Calculated properties

Calculations on bromine transfer from adsorbed SiBr3CH3 to the Si-terminated (10-11) surface of hexagonal MoSi2 to form adsorbed SiBr2CH3 with harmonic transition-state theory on rev-vdW-DF2 (remark: this method missed its lab check on barriers; the surface itself rearranges) yield a decadic logarithm of the forward rate coefficient in s⁻¹ at 200 °C of 4.8, a decadic logarithm of the forward rate coefficient in s⁻¹ at 300 °C of 6.1, a decadic logarithm of the forward rate coefficient in s⁻¹ at 400 °C of 7.1, a base-10 logarithm of the per-site reverse rate constant in s⁻¹ at 300 °C and unit coverages of -1.3 and a log₁₀ of the surface reaction probability per collision from the gas phase at 300 °C of -6.3.

Calculations on the reaction Hf(HCl)(NH2)Cp2Cl* → Hf(NH2)Cp2Cl* + HCl* on Hf/N-terminated HfN(100) with harmonic transition-state theory on rev-vdW-DF2 (remark: this method missed its lab check on barriers; an adsorbate's ring lies on the surface, and has nearly left its metal; only an estimate, as no saddle converged; a reactant or product has no intact minimum; further bonds break past the saddle) yield a decadic logarithm of the forward rate coefficient in s⁻¹ at 200 °C of 11.8, a decadic logarithm of the forward rate coefficient in s⁻¹ at 300 °C of 11.8 and a decadic logarithm of the forward rate coefficient in s⁻¹ at 400 °C of 11.9.

Calculations on dissociation of adsorbed SiBrCl into SiBr* and Cl* on Si-terminated Mo5Si3(110) with harmonic transition-state theory on r²SCAN+rVV10//rev-vdW-DF2 (remark: the same calculation in rev-vdW-DF2 missed its lab check on barriers) yield a decadic logarithm of the forward rate coefficient in s⁻¹ at 200 °C of 3.4, a decadic logarithm of the forward rate coefficient in s⁻¹ at 300 °C of 5.0, a decadic logarithm of the forward rate coefficient in s⁻¹ at 400 °C of 6.1 and a base-10 logarithm of the per-site reverse rate constant in s⁻¹ at 300 °C and unit coverages of 1.9.

With harmonic transition-state theory on r²SCAN+rVV10//rev-vdW-DF2, we obtain for the reaction IrCp(CO)2* → Ir(CO)2* + (Cp)* on Ir(111) precovered with 5.0 O per nm² (1.61 nm² cell) (remark: the same calculation in rev-vdW-DF2 missed its lab check on clean surfaces' barriers; an adsorbate's ring lies on the surface, and has nearly left its metal; DFT didn't follow the whole path; may be too fast, as any rise to the separated fragments isn't counted) a decadic logarithm of the forward rate coefficient in s⁻¹ at 200 °C of 8.4, a decadic logarithm of the forward rate coefficient in s⁻¹ at 300 °C of 9.2 and a decadic logarithm of the forward rate coefficient in s⁻¹ at 400 °C of 9.8.

Calculations on the step Rh(acac)(CO)2* → Rh(CO)2* + acac* on an Rh(211) slab carrying 7.9 preadsorbed NH per nm² (1.78 nm² cell, acac: acetylacetonate) with harmonic transition-state theory on rev-vdW-DF2 (remark: this method missed its lab check on clean surfaces' barriers; DFT didn't follow the whole path; may be too fast, as any rise to the separated fragments isn't counted) yield a decadic logarithm of the forward rate coefficient in s⁻¹ at 200 °C of 1.0, a decadic logarithm of the forward rate coefficient in s⁻¹ at 300 °C of 3.3, a decadic logarithm of the forward rate coefficient in s⁻¹ at 400 °C of 4.9 and a log10 γ (reaction probability per gas-phase collision with the surface, no blocking by the layer, 300 °C) of -0.2.

Calculations on the reaction Al(CH3CH(CH2)CH3)2(acac)* → Al(CH3CH(CH2)CH3)(acac)* + CH3CH(CH2)CH3* on Al-terminated NiAl(100) (acac: acetylacetonate) with harmonic transition-state theory on optB88-vdW//rev-vdW-DF2 (remark: the same calculation in rev-vdW-DF2 missed its lab check on barriers) yield a decadic logarithm of the forward rate coefficient in s⁻¹ at 200 °C of 7.6, a decadic logarithm of the forward rate coefficient in s⁻¹ at 300 °C of 8.4, a decadic logarithm of the forward rate coefficient in s⁻¹ at 400 °C of 9.1, a base-10 logarithm of the per-site reverse rate constant in s⁻¹ at 300 °C and unit coverages of 1.2 and a log₁₀ of the surface reaction probability per collision from the gas phase at 300 °C of 0.0.

With harmonic transition-state theory on r²SCAN+rVV10//rev-vdW-DF2, we obtain for the reaction SiH2I2* → SiHI2* + H* on Si-terminated NbSi2(10-12) precovered with 6.5 Br per nm² (1.53 nm² cell) (remark: the same calculation in rev-vdW-DF2 missed its lab check on clean surfaces' barriers; the surface itself rearranges; the layer rearranges into a higher form than its reference, and a lower one may exist; the barrier may be far too high, as the top wasn't joined to the reactant; no saddle, as the path falls straight to the products) a decadic logarithm of the forward rate coefficient in s⁻¹ at 200 °C of -1.7, a decadic logarithm of the forward rate coefficient in s⁻¹ at 300 °C of 0.8, a decadic logarithm of the forward rate coefficient in s⁻¹ at 400 °C of 2.6, a base-10 logarithm of the per-site reverse rate constant in s⁻¹ at 300 °C and unit coverages of 3.3 and a log10 γ (reaction probability per gas-phase collision with the surface, no blocking by the layer, 300 °C) of -12.3.

With harmonic transition-state theory on optB88-vdW//rev-vdW-DF2, we obtain for dissociation of adsorbed CHOH into COH* and H* on Al-terminated Ni2Al3(10-11) (remark: the same calculation in rev-vdW-DF2 missed its lab check on barriers) a decadic logarithm of the forward rate coefficient in s⁻¹ at 200 °C of -1.3, a decadic logarithm of the forward rate coefficient in s⁻¹ at 300 °C of 1.3, a decadic logarithm of the forward rate coefficient in s⁻¹ at 400 °C of 3.2 and a base-10 logarithm of the per-site reverse rate constant in s⁻¹ at 300 °C and unit coverages of -0.4.